Simulation summary

r2SCAN run on Sc2WRu3 in P-3m1 finished: 400–700 nm absorption cross section per volume of a sphere in water in the small-particle limit = 8.4 μm²/μm³, 700–1350 nm absorption cross section per volume of a sphere in water in the small-particle limit = 3.3 μm²/μm³
r2SCAN run on tetragonal Zn2Ni2La in #139 finished: formation energy per atom = -0.32 eV per atom
r2SCAN run on orthorhombic Ga4Sr3 in #63 finished: ⟨q_Bader⟩(Sr) = 1.27 e, ⟨q_Bader⟩(Ga) = -0.95 e
r2SCAN run on tetragonal Ag2Ca3 in #127 finished: average Bader volume of Ca = 19.4 Å^3, average Bader volume of Ag = 42.9 Å^3
r2SCAN+rVV10 run on monoclinic BiLaCs2S4 in #10 finished: valence-band separation E_v1 − E_v2 = 0.56 eV
r2SCAN run on tetragonal CoLaSiN in #129 finished: magnitude of the Co quadrupole coupling constant = 19.9 MHz, highest-frequency Co NQR line = 4.26 MHz, principal EFG component V_zz at the Si site = -0.70 ×10²¹ V/m², quadrupole asymmetry parameter for silicon = 0.00, principal EFG component V_zz at the N site = -0.20 ×10²¹ V/m², quadrupole asymmetry parameter for nitrogen = 0.00
r2SCAN+rVV10 run on CsRbAuCl in R3m finished: volume per atom = 40.4 Å³ per atom
r2SCAN run on cubic RhTi3N in #221 finished: ε′(633 nm) = 4.4, imaginary part of the dielectric function at 633 nm = 23
r2SCAN run on monoclinic Mo2GdCsO8 in #13 finished: 46 component of the elastic stiffness tensor in Voigt notation = 3.5 GPa
r2SCAN run on orthorhombic Nb8HfB12 in #71 finished: ⟨q_Bader⟩(Hf) = 1.73 e, ⟨q_Bader⟩(Nb) = 1.17 e, ⟨q_Bader⟩(B) = -0.93 e
r2SCAN+rVV10 run on tetragonal Ca2Sr2Sb2O in #139 finished: formation energy per atom = -1.92 eV per atom
r2SCAN run on triclinic Ti3La2O9 in #2 finished: average Bader volume of La = 18.4 Å^3, average Bader volume of Ti = 7.5 Å^3, average Bader volume of O = 14.0 Å^3
r2SCAN run on orthorhombic Al8Ir2Cr in #71 finished: electron occupation of the 3d subshell per chromium atom = 5.5, band center ε_3d − E_F of occupied Cr states = -1.86 eV, electron occupation of the 5d subshell per iridium atom = 8.2, band center ε_5d − E_F of occupied Ir states = -3.85 eV, electron occupation of the 3p subshell per aluminum atom = 2.1, band center ε_3p − E_F of occupied Al states = -4.59 eV
r2SCAN run on orthorhombic PdY4Ge8 in #25 finished: principal EFG component V_zz at the Pd site = 1.55 ×10²¹ V/m², quadrupole asymmetry parameter for palladium = 0.97, magnitude of the Pd quadrupole coupling constant = 24.7 MHz, highest-frequency Pd NQR line = 6.56 MHz
r2SCAN run on Fr2TlGaF6 in Fm-3m finished: volume per atom = 19.7 Å³ per atom
r2SCAN run on HfZr2Pd4Sb4 in I-42m finished: 11 component of the elastic stiffness tensor in Voigt notation = 161 GPa, 12 component of the elastic stiffness tensor in Voigt notation = 88.9 GPa, 13 component of the elastic stiffness tensor in Voigt notation = 87.6 GPa, 33 component of the elastic stiffness tensor in Voigt notation = 161 GPa, 44 component of the elastic stiffness tensor in Voigt notation = 51.2 GPa, 66 component of the elastic stiffness tensor in Voigt notation = 58.6 GPa
r2SCAN run on orthorhombic PtSiAs in #61 finished: formation energy per atom = -0.56 eV per atom
r2SCAN+U run on Tl2Ni2TeO6 in C2/m finished: Te–O nearest-neighbor distance = 1.95 Å, Ni–O nearest-neighbor distance = 2.10 Å, Tl–O nearest-neighbor distance = 2.79 Å
r2SCAN run on monoclinic PtPd2Hf3 in #11 finished: DOS at the Fermi level (SOC included) = 0.60 per eV per atom
r2SCAN run on Sc6HfAl in P4/mmm finished: ω_p = 1.88 eV, rms band velocity at the Fermi level = 1.77 ×10⁵ m/s, resistivity–mean free path product (ρλ) = 26.5 ×10⁻¹⁶ Ω m², ω_p,min = 1.69 eV, largest principal value of ω_p = 2.20 eV, ρ × λ (best axis) = 20.3 ×10⁻¹⁶ Ω m²
r2SCAN run on VGaAl2 in I-4m2 finished: Ga–Al nearest-neighbor distance = 2.63 Å, V–Al nearest-neighbor distance = 2.63 Å
r2SCAN run on Ruddlesden–Popper Mn2LaSr2O7 finished: mean atomic spin moment of manganese including its induced spin density = 3.49 μB
r2SCAN+rVV10 run on monoclinic AuLa4AsSe2 in #10 finished: K_0 = 70 GPa
r2SCAN+rVV10 run on rhombohedral InLaBr4 in #166 finished: electron occupation of the 5d subshell per lanthanum atom = 1.6, electron occupation of the 4f subshell per lanthanum atom = 0.2, centre of gravity of the occupied La 4f states with respect to the top of the valence band = -1.89 eV, electron occupation of the 5s subshell per indium atom = 2.0, centre of gravity of the occupied In 5s states with respect to the top of the valence band = -1.98 eV, electron occupation of the 5p subshell per indium atom = 0.8
r2SCAN+rVV10 run on monoclinic NpCeAsO in #4 finished: Fermi-level DOS projected onto O 2p orbitals (per eV per O atom) = 0.042
r2SCAN run on rhombohedral Cs6PoO6 in #148 finished: r2SCAN band gap without spin-orbit coupling = 1.78 eV
r2SCAN run on tetragonal Al2Zn2La in #129 finished: ε′(633 nm) = 1.0, imaginary part of the dielectric function at 633 nm = 27
r2SCAN run on tetragonal RuCo2Sc3 in #123 finished: mean imaginary part of the interband dielectric function from 800 to 2500 nm = 31
r2SCAN run on Ti2CrAu in P4/mmm finished: average Bader volume of Ti = 10.9 Å^3, average Bader volume of Cr = 16.7 Å^3, average Bader volume of Au = 23.1 Å^3
r2SCAN run on monoclinic CoGeS in #14 finished: 44 component of the elastic stiffness tensor in Voigt notation = 102 GPa, 55 component of the elastic stiffness tensor in Voigt notation = 80.7 GPa, 66 component of the elastic stiffness tensor in Voigt notation = 115 GPa, 15 component of the elastic stiffness tensor in Voigt notation = 28.1 GPa, 25 component of the elastic stiffness tensor in Voigt notation = -15.6 GPa, 35 component of the elastic stiffness tensor in Voigt notation = -31.4 GPa
r2SCAN run on tetragonal Cr5W4 in #139 finished: ω_p = 3.28 eV, rms band velocity at the Fermi level = 4.58 ×10⁵ m/s, resistivity–mean free path product (ρλ) = 22.9 ×10⁻¹⁶ Ω m², ω_p,min = 3.12 eV, largest principal value of ω_p = 3.56 eV, ρ × λ (best axis) = 20.5 ×10⁻¹⁶ Ω m²
r2SCAN run on CaMg11Pd in C2/m finished: K_0 = 42 GPa